Compound	Case	Method	Remark	Result
Si atom inserted into amorphous Cu<sub>50</sub>Zr<sub>50</sub>	relaxed from the largest voids, mean over sites	RPBE on r2SCAN geometries	the same calculation in r2SCAN missed its lab check; a learned potential made the glass; single hops understate the barrier to diffusion	barrier of the easiest single hop 0.83 eV
an extra Pd atom in amorphous Ti35Al15N50	relaxed from the largest voids, mean over sites	RPBE on r2SCAN geometries	the same calculation in r2SCAN missed its lab check; a learned potential made the glass; other atoms move most in some hops; the glass settled further at some sites; single hops understate the barrier to diffusion	barrier of the easiest single hop 1.23 eV; solution energy at the easiest hop's saddle (against bulk Pd) 2.06 eV
Sb atom inserted into amorphous Ru<sub>72</sub>B<sub>28</sub>	relaxed from the largest voids, mean over sites	RPBE on r2SCAN geometries	the same calculation in r2SCAN missed its lab check; a learned potential made the glass; other atoms move most in some hops; single hops understate the barrier to diffusion	barrier of the easiest single hop 1.78 eV
Na atom inserted into amorphous Ni<sub>60</sub>Nb<sub>40</sub>	relaxed from the largest voids, mean over sites	RPBE on r2SCAN geometries	the same calculation in r2SCAN missed its lab check; a learned potential made the glass; single hops understate the barrier to diffusion	barrier of the easiest single hop 1.96 eV
Sb atom inserted into amorphous Ni<sub>50</sub>Ta<sub>50</sub>	relaxed from the largest voids, mean over sites	r2SCAN meta-GGA	this method missed its lab check; a learned potential made the glass; other atoms move most in some hops; single hops understate the barrier to diffusion	barrier of the easiest single hop 1.90 eV
Y atom inserted into amorphous TaB<sub>2</sub>	relaxed from the largest voids, mean over sites	PBEsol on r2SCAN geometries	the same calculation in r2SCAN missed its lab check; a learned potential made the glass; single hops understate the barrier to diffusion	barrier of the easiest single hop 3.72 eV; solution energy at the easiest hop's saddle (against bulk Y) 4.20 eV
an extra Re atom in amorphous Ti42Si8N50	relaxed from the largest voids, mean over sites	RPBE on r2SCAN geometries	the same calculation in r2SCAN missed its lab check; a learned potential made the glass; the glass settled further at some sites; single hops understate the barrier to diffusion	barrier of the easiest single hop 1.63 eV; solution energy at the easiest hop's saddle (against bulk Re) 2.80 eV
Au atom inserted into amorphous WSi<sub>2</sub>	relaxed from the largest voids, mean over sites	PBEsol on r2SCAN geometries	the same calculation in r2SCAN missed its lab check; a learned potential made the glass; other atoms move most in some hops; single hops understate the barrier to diffusion	barrier of the easiest single hop 1.25 eV; solution energy at the easiest hop's saddle (against bulk Au) 1.51 eV
Re atom inserted into amorphous TiSi	relaxed from the largest voids, mean over sites	r2SCAN meta-GGA	this method missed its lab check; a learned potential made the glass; single hops understate the barrier to diffusion	barrier of the easiest single hop 1.41 eV; solution energy at the easiest hop's saddle (against bulk Re) 1.40 eV
Ge atom inserted into amorphous Ru<sub>80</sub>P<sub>20</sub>	relaxed from the largest voids, mean over sites	PBEsol on r2SCAN geometries	the same calculation in r2SCAN missed its lab check; a learned potential made the glass; other atoms move most in some hops; single hops understate the barrier to diffusion	barrier of the easiest single hop 1.13 eV
Ti atom inserted into amorphous Hf<sub>41</sub>Si<sub>11</sub>N<sub>48</sub>	relaxed from the largest voids, mean over sites	RPBE on r2SCAN geometries	the same calculation in r2SCAN missed its lab check; a learned potential made the glass; some hops end in hardly any well; single hops understate the barrier to diffusion	barrier of the easiest single hop 1.16 eV; solution energy at the easiest hop's saddle (against bulk Ti) 1.19 eV
an extra Pt atom in amorphous Ta75Si25	relaxed from the largest voids, mean over sites	r2SCAN meta-GGA	this method missed its lab check; a learned potential made the glass; single hops understate the barrier to diffusion	barrier of the easiest single hop 0.89 eV; solution energy at the easiest hop's saddle (against bulk Pt) 0.82 eV
Pt atom inserted into amorphous Ta<sub>4</sub>N	relaxed from the largest voids, mean over sites	RPBE on r2SCAN geometries	the same calculation in r2SCAN missed its lab check; a learned potential made the glass; single hops understate the barrier to diffusion	barrier of the easiest single hop 2.46 eV; solution energy at the easiest hop's saddle (against bulk Pt) 0.86 eV
Ta atom inserted into amorphous Ru<sub>70</sub>Ta<sub>30</sub>	relaxed from the largest voids, mean over sites	PBEsol on r2SCAN geometries	the same calculation in r2SCAN missed its lab check; a learned potential made the glass; other atoms move most in some hops; single hops understate the barrier to diffusion	barrier of the easiest single hop 1.91 eV
Li atom inserted into amorphous Ni<sub>50</sub>Ta<sub>50</sub>	relaxed from the largest voids, mean over sites	r2SCAN meta-GGA	this method missed its lab check; a learned potential made the glass; single hops understate the barrier to diffusion	barrier of the easiest single hop 1.16 eV
Ge atom inserted into amorphous Ni<sub>50</sub>Zr<sub>50</sub>	relaxed from the largest voids, mean over sites	r2SCAN meta-GGA	this method missed its lab check; a learned potential made the glass; other atoms move most in some hops; single hops understate the barrier to diffusion	barrier of the easiest single hop 0.86 eV
an extra Pt atom in amorphous Ta50C25N25	relaxed from the largest voids, mean over sites	RPBE on r2SCAN geometries	the same calculation in r2SCAN missed its lab check; a learned potential made the glass; other atoms move most in some hops; the glass settled further at some sites; single hops understate the barrier to diffusion	barrier of the easiest single hop 1.57 eV
Na atom inserted into amorphous Pd<sub>80</sub>Si<sub>20</sub>	relaxed from the largest voids, mean over sites	PBEsol on r2SCAN geometries	the same calculation in r2SCAN missed its lab check; a learned potential made the glass; single hops understate the barrier to diffusion	barrier of the easiest single hop 0.96 eV
an extra Sn atom in amorphous Ir45Ta55	relaxed from the largest voids, mean over sites	r2SCAN meta-GGA	this method missed its lab check; a learned potential made the glass; other atoms move most in some hops; single hops understate the barrier to diffusion	barrier of the easiest single hop 1.61 eV
Au atom inserted into amorphous W<sub>50</sub>Si<sub>20</sub>N<sub>30</sub>	relaxed from the largest voids, mean over sites	RPBE on r2SCAN geometries	the same calculation in r2SCAN missed its lab check; a learned potential made the glass; single hops understate the barrier to diffusion	barrier of the easiest single hop 1.70 eV
K atom inserted into amorphous Ru<sub>50</sub>Ti<sub>50</sub>	relaxed from the largest voids, mean over sites	r2SCAN meta-GGA	this method missed its lab check; a learned potential made the glass; the glass settled further at some sites; single hops understate the barrier to diffusion	barrier of the easiest single hop 1.04 eV
Na atom inserted into amorphous NbN	relaxed from the largest voids, mean over sites	r2SCAN meta-GGA	this method missed its lab check; a learned potential made the glass; the glass settled further at some sites; single hops understate the barrier to diffusion	barrier of the easiest single hop 1.76 eV
Sn atom inserted into amorphous Ta<sub>2</sub>N	relaxed from the largest voids, mean over sites	PBEsol on r2SCAN geometries	the same calculation in r2SCAN missed its lab check; a learned potential made the glass; single hops understate the barrier to diffusion	barrier of the easiest single hop 2.18 eV
V atom inserted into amorphous Ta<sub>50</sub>N<sub>32</sub>O<sub>18</sub>	relaxed from the largest voids, mean over sites	r2SCAN meta-GGA	this method missed its lab check; a learned potential made the glass; other atoms move most in some hops; some hops don't start from their lowest state; single hops understate the barrier to diffusion	barrier of the easiest single hop 0.86 eV
Pd atom inserted into amorphous WSi<sub>2</sub>	relaxed from the largest voids, mean over sites	PBEsol on r2SCAN geometries	the same calculation in r2SCAN missed its lab check; a learned potential made the glass; other atoms move most in some hops; single hops understate the barrier to diffusion	barrier of the easiest single hop 1.02 eV; solution energy at the easiest hop's saddle (against bulk Pd) -0.23 eV
V atom inserted into amorphous TiB<sub>2</sub>	relaxed from the largest voids, mean over sites	PBEsol on r2SCAN geometries	the same calculation in r2SCAN missed its lab check; a learned potential made the glass; the glass settled further at some sites; other atoms move most in some hops; some hops don't start from their lowest state; single hops understate the barrier to diffusion	barrier of the easiest single hop 2.30 eV; solution energy at the easiest hop's saddle (against bulk V) 1.06 eV
La atom inserted into amorphous Ta<sub>50</sub>C<sub>25</sub>N<sub>25</sub>	relaxed from the largest voids, mean over sites	r2SCAN meta-GGA	this method missed its lab check; a learned potential made the glass; other atoms move most in some hops; single hops understate the barrier to diffusion	barrier of the easiest single hop 2.73 eV; solution energy at the easiest hop's saddle (against bulk La) 3.76 eV
P atom inserted into amorphous Ru<sub>50</sub>Zr<sub>50</sub>	relaxed from the largest voids, mean over sites	PBEsol on r2SCAN geometries	the same calculation in r2SCAN missed its lab check; a learned potential made the glass; single hops understate the barrier to diffusion	barrier of the easiest single hop 0.75 eV
Mg atom inserted into amorphous W<sub>36</sub>Si<sub>14</sub>N<sub>50</sub>	relaxed from the largest voids, mean over sites	PBEsol on r2SCAN geometries	the same calculation in r2SCAN missed its lab check; a learned potential made the glass; other atoms move most in some hops; some hops don't start from their lowest state; single hops understate the barrier to diffusion	barrier of the easiest single hop 1.30 eV; solution energy at the easiest hop's saddle (against bulk Mg) -0.35 eV
Be atom inserted into amorphous Ru<sub>50</sub>Zr<sub>50</sub>	relaxed from the largest voids, mean over sites	RPBE on r2SCAN geometries	the same calculation in r2SCAN missed its lab check; a learned potential made the glass; some hops end in hardly any well; single hops understate the barrier to diffusion	barrier of the easiest single hop 1.07 eV
Zn atom inserted into amorphous Ti<sub>42</sub>Si<sub>8</sub>N<sub>50</sub>	relaxed from the largest voids, mean over sites	r2SCAN meta-GGA	this method missed its lab check; a learned potential made the glass; the glass settled further at some sites; other atoms move most in some hops; some hops don't start from their lowest state; single hops understate the barrier to diffusion	barrier of the easiest single hop 1.89 eV; solution energy at the easiest hop's saddle (against bulk Zn) 2.49 eV
an extra Zn atom in amorphous W64B20N16	relaxed from the largest voids, mean over sites	r2SCAN meta-GGA	this method missed its lab check; a learned potential made the glass; single hops understate the barrier to diffusion	barrier of the easiest single hop 2.07 eV; solution energy at the easiest hop's saddle (against bulk Zn) 3.11 eV